When the reaction O-H* + P(NMe2)3 → O-P(NMe2)2* + HNMe2 (first ligand exchange) on alpha-cristobalite SiO2 (101) surface, single silanol coverage 4.9 /nm² (A = 1.63 nm² per surface cell) is calculated with RPBE//r²SCAN+rVV10 (remark: r2SCAN+rVV10 missed its lab check on barriers), the barrier height referenced to the adsorbed state is 1.20 eV, the transition-state energy relative to the separated reactants is 1.28 eV, the barrier for the back reaction out of an intermediate is 1.37 eV and the maximum uphill energy along the full pathway through desorption, from any state to any later one is 1.28 eV. When the gas-phase dissociation B(iPr)Cl2 → BCl2 + iPr is calculated with B2GP-PLYP-D3(BJ)//ωB97X-D3(BJ) (remark: not checked against measurements), the bond dissociation energy at 0 K is 4.15 eV. We ran r²SCAN-D4/SMD//B3LYP-D4 on the aqueous cleavage of the Si-Si bond of Si(OSiH3)(SiH3)(OH)-SiH3 (a cluster model of silicon with oxygen) by HF (3 extra explicit H2O, [etchant] = 1 M, associative pathway) (remark: this method missed its lab check) and found that its complexation free energy at 25 °C (reactant complex minus separated reactants) is 15.8 kJ/mol, its ΔG of the adduct intermediate with respect to the separate reactants at 25 °C is 45.7 kJ/mol, its free energy of the second transition state (Si–Si bond breaking, 3 hydrogen transfers) with respect to the isolated reactants at 25 °C is 71.9 kJ/mol and its G(product complex) − G(separated reactants) at 25 °C is -107.2 kJ/mol. When Cr on B's site in cubic BAs (F-43m) (neutral, 3 unpaired electrons) is calculated with PBEsol (remark: from a small supercell, whose images affect the defect strongly), the Cr–As distance to the 4 nearest As neighbors is 2.29 Å. When the dissociation of SiI2OC(CH3)(CHC(CH3)(O))* into SiIOC(CH3)(CHC(CH3)(O))* and I* on Ru/Si-terminated RuSi(110) (CsCl structure) is calculated with r²SCAN+rVV10//rev-vdW-DF2 (remark: not checked against measurements), the reaction energy relative to isolated adsorbed species, without coadsorbate interactions is -0.16 eV. We ran optB88-vdW//rev-vdW-DF2 on CF2CCHC(CF2)OH* → CF2CCHC(CF2)O* + H* on the Al-terminated θ-CuAl2(001) surface (remark: not checked against measurements) and found that its reaction energy relative to isolated adsorbed species, without coadsorbate interactions is -0.91 eV. We ran r2SCAN on extra O atom at an interstitial site near the amorphous Al2O3/amorphous InGaZnO4 interface (5.3 Å into the amorphous InGaZnO4 from interface 2, bonded to 1 Ga + 1 O + 1 Zn at charge +2, bonded to 1 Ga + 2 In at charge -2, Fermi level at the VBM of amorphous InGaZnO4, against O2 molecules) (remark: one site in one model; the defect moves or rebonds away from this site; its depth differs with its charge; not checked against measurements) and found that its formation energy (q = +2) is 0.47 eV. When bis(ethylcyclopentadienyl)ruthenium adsorbed on a full inhibitor layer of 1,2,4-triazole (bound by triazole + NH2* → C2H2N3* + NH3; 3.4 per nm²) on a-Si3N4 slab terminated by NH2 (4.3 nm⁻²) and NH (4.3 nm⁻²) (A = 1.16 nm² per cell) is calculated with transition-state theory on r²SCAN+rVV10 (remark: not checked against measurements; one patch of a glass that a learned potential made; the slab has a lower form; with estimated vibrations), the Arrhenius desorption activation energy of the intact molecule at 250 °C is 0.77 eV, the log10 of the pre-exponential for desorption of the adsorbed molecule without reaction, in s⁻¹, at 250 °C is 18.2, the 150 °C rate constant for desorption as the intact molecule, as log10(k/s⁻¹) is 9.0, the 250 °C rate constant for desorption as the intact molecule, as log10(k/s⁻¹) is 10.8 and the 350 °C rate constant for desorption as the intact molecule, as log10(k/s⁻¹) is 12.0. When extra H atom at an interstitial site near the amorphous HfO2/amorphous InGaZnO4 interface (distance to interface 1 = 1.9 Å, in a-InGaZnO4, CN(O) = 1 at q = +1, CN(O) = 1 at q = -1) is calculated with HSE06 (remark: one site in one model; one charge is only metastable; the glass itself may hold the carrier; the H stays a proton, with its electrons on the stack's own atoms; its depth differs with its charge; this method missed its lab check), the E(+1/-1) − EV, with EV of amorphous InGaZnO4 is 3.37 eV, the depth of the (+1/-1) defect level below the conduction band edge of amorphous InGaZnO4 is -0.75 eV, the E(+1/-1) − EV, with EV of amorphous HfO2 is 3.12 eV and the depth of the (+1/-1) defect level below the conduction band edge of amorphous HfO2 is 2.44 eV. We ran ωB97X-D3(BJ) on gaseous Ir(CO)(N2) (name: carbonyl(dinitrogen)iridium) and found that its zero-point energy EZP is 0.447 eV, its lowest harmonic vibrational frequency is 70 cm^-1 and its highest harmonic frequency ω_max is 2438 cm^-1. When rutile-structured TiO2 with 2 scandium substituted for titanium and 1 missing oxygen atom per 8 formula units (most stable configuration found, (101)-oriented film pseudomorphic on IrO2, P1 symmetry, axes of the ideal rutile cell) is calculated with LDA (remark: not checked against measurements), the unit-cell edge length a is 4.604 Å, the length of lattice vector b is 4.442 Å, the lattice parameter c is 3.044 Å, the volume per formula unit is 31.06 Å3 and the maximum angular distortion of the unit cell from 90° is 3.2 deg. We ran ωB97M-V//ωB97X-D3(BJ) on gaseous RuF3Cl (name: chlorotrifluororuthenium) (remark: a ground state's spin is unsure; spin-contaminated) and found that its positive-ion energy change on relaxing from the neutral's geometry is -1.17 eV. We ran DD-r²SCAN on N replacing O complexed with H in an interstitial position (N_O–H_i) in C-type Y2O3 (lowest-energy structure taken separately for each charge) (remark: the pair may not be bound; not checked against measurements) and found that its relaxation volume for q = +3, EF at the VBM is 9.7 Å3 and its relaxation volume in charge state +3 with the Fermi level at the conduction band minimum is 23.7 Å3. When gaseous Ni(CO)3(CNMe)⁻ (doublet, anion of: tricarbonyl(methyl isocyanide)nickel) is calculated with ωB97X-D3(BJ) (remark: the ion is at best metastable), the highest Hirshfeld spin population on one carbonyl ligand is 0.08 and the Hirshfeld spin population on the methyl isocyanide ligand is 0.71. We ran r²SCAN-D4//ωB97X-D3(BJ) on the ionizing electron–HfCl3(NC4H8) collision in the gas phase that yields the HfCl3 cation, a neutral NC4H8 fragment and 2 free electrons (ligand: pyrrolidino) (remark: not checked against measurements) and found that its thermodynamic energy threshold E_thr at 0 K is 11.76 eV. When one impact of a neutral 25 eV Ar atom on initially bare Cu(111), after adding 9.1 Cl per nm² (incident along the normal, on a line that passes 0.30 Å from Cu 0.5 Å below the top and 1.30 Å from Cu 2.5 Å below the top, slab at 0 K, depths below the host's highest atom, negative above it) is calculated with r²SCAN molecular dynamics (remark: one trajectory, not a mean), the change in potential energy ΔU at t = 40.9 fs is 6.48 eV, the change in potential energy ΔU at t = 58.3 fs is 7.81 eV, the change in potential energy ΔU at t = 76 fs is 10.38 eV, the change in potential energy ΔU at t = 92.5 fs is 11.34 eV, the change in potential energy ΔU at t = 108.9 fs is 12.45 eV and the change in potential energy ΔU at t = 125.1 fs is 12.47 eV.